Simulation summary

MoN2Ti in P-3m1, No. 164 was studied in PBEsol, where its density equals 7.442 g/cm³, its mean distance to the nearest neighbour equals 2.126 Å, its lattice constant a equals 2.831 Å, its lattice constant c equals 5.525 Å and its mean distance from the Ti site to its 6 nearest neighbours equals 2.112 Å.
Ga3Ir4Zr in Im-3m, No. 229 was studied in PBEsol, where its density equals 15.12 g/cm³, its mean distance to the nearest neighbour equals 2.672 Å, its lattice constant a equals 6.170 Å and its mean distance from the Zr site to its 8 nearest neighbours equals 2.672 Å.